First-principles data

| formula | space group | system | theory | remark | result |
|---|---|---|---|---|---|
| (101)-oriented HfTa$_{4}$Nb$_{5}$ surface | P4/mmm | film thickness 12.9 Å | PET-OMat-S (machine-learned potential) | - | surface energy 2.16 J m-2 |
| Pd$_{7}$Cu$_{4}$In | P-1 | neutral Pd antisite on the Cu site (next to 3 Cu and 9 Pd), 24-atom simulation cell, with respect to the elemental phases | MACE-MPA-0 (machine-learned potential) | - | defect formation energy 0.07 eV |
| ZrTi$_{2}$N$_{3}$ | P-3m1 | P on the N site (site 2 of 4), 1/24 substitution | r2SCAN | - | average DOS within approximately ±0.4 eV of the Fermi level 0.382 states/eV per atom |
| alpha-tungsten trioxide | P4/ncc | Al on the W site, 1/8 substitution | r2SCAN | doubtful | net spin magnetisation per cell 3 Bohr magnetons |
| (11-20)-oriented YScCS surface | R3m | film thickness 8.9 Å | EV93 | - | computed band-gap energy 0.20 eV |
| Ba$_{2}$Au$_{4}$Ga$_{3}$Sb | C222 | Ca on the Ba site, 1/6 substitution | vdW-DF-cx | doubtful: it includes the strain energy of another functional's geometry | energy of substitution 0.60 eV |
| ZrSc$_{3}$N$_{4}$ | Pm-3m | P on the N site (next to 6 Sc), 1/16 substitution | LDA | - | average DOS within approximately ±0.4 eV of the Fermi level 0.162 states/eV per atom |
| K2Au2ZrTe4 | C222 | - | SCAN+rVV10 | - | V/N 31.3 A^3/atom |
| AcAt3 | - | (0001) film, about 12 Å thick | sX-LDA | - | computed lowest direct bandgap 3.010 eV |
| BaMg$_{2}$P$_{2}$ | I4/mmm | - | r2SCAN | - | length of lattice vector a 4.236 Å; unit-cell edge length c 13.44 Å |
| MgZn3SSe3 | P3m1 | (11-20) surface, 9.9 Å film | PBEsol | - | surface energy 0.37 J m-2 |
| gray tin (tin) | - | substitutional Ni, 1/32 substitution | BEEF-vdW | - | average DOS within approximately ±0.4 eV of the Fermi level 0.312 states/eV per atom |
| Ti2VSi2 | P4/mbm | Ge substituting for Si, 1 in 12 | MS-B86bl | - | average DOS within approximately ±0.4 eV of the Fermi level 0.593 states/eV per atom |
| BaSrNiF6 | P3m1 | - | LDA+U | - | magnetic moment 0.22 Bohr magnetons per atom |
| (001)-oriented SrZnF$_{4}$ surface | I4$_{1}$/a | film thickness 11.6 Å | HSE06 | - | conduction band minimum below the vacuum level 2.40 eV |
| Ca$_{3}$Pt$_{6}$B$_{2}$Si | C2/m | neutral Ca vacancy (16-fold site), 36-atom simulation cell, with respect to the elemental phases | r2SCAN | - | defect formation energy 2.11 eV |
| AgBiTe2 | R-3m | Sb substituting for Te, 1 in 14 | LDA | - | average DOS within approximately ±0.4 eV of the Fermi level 0.320 states/eV per atom |
| TiMnRh$_{2}$ | P4/mmm | - | SevenNet-l3i5 (machine-learned potential) | - | V/N 14.7 A^3/atom |
| bridgmanite (magnesium metasilicate) | - | Ti on the Mg site, 1/8 substitution | MVS | - | net spin magnetisation per cell 2.001 Bohr magnetons; max. atomic spin moment m$_{s}$ 1.634 Bohr magnetons |
| Ta$_{2}$NbIn$_{2}$S$_{6}$ | C2 | neutral Ta antisite on the In site, 33-atom simulation cell, with respect to the elemental phases | optB88-vdW | doubtful: it includes the strain energy of another functional's geometry | defect formation energy 3.04 eV |
| ZrTiSe4 | P2/m | Sb substituting for Se (next to 2 Ti and 1 Zr), 1 in 16 | PBEsol+DMFT | - | maximum dynamically screened moment of a d shell in the paramagnetic state 0.043 Bohr magnetons; largest instantaneous d-shell magnetic moment 1.488 Bohr magnetons |
| Ba5V5O14 | P-3m1 | C substituting for O (2-fold site), 1 in 14 | TM | doubtful: it includes the strain energy of another functional's geometry | energy of substitution 6.06 eV |
| Ga2AlBAs4 | R3m | (11-20) surface, 3.9 Å film | BEEF-vdW | - | conduction band minimum below the vacuum level 3.94 eV |
| AuAg$_{4}$In | P-1 | - | BLYP | - | average DOS within approximately ±0.4 eV of the Fermi level 0.282 states/eV per atom |